MACE-MPA-0 (machine-learned potential) gives Sb substituting for Fe in FeGe2 in I4/mcm (1 in 8) a substitution energy of 2.12 eV.